| crystal | symmetry | system | functional | calculated smallest direct gap [eV] |
|---|---|---|---|---|
| Na2HOBr | P21/m, #11 | (0 1 0)-oriented surface, 3.7-Å-thick slab | HLE16 | 5.012 |